DFT results

Formula  System  Theory  Remark  Indium-115 quadrupolar coupling C_Q [MHz]
amorphous InGaZnO4 (cooled at 3 K/ps)  In atom (bonded to 6 O at 2.09 to 2.55 Å), defect-free, quenched sample 7  HSE06 on r2SCAN geometries  such values missed their lab check, which had only other elements; a learned potential made the glass  284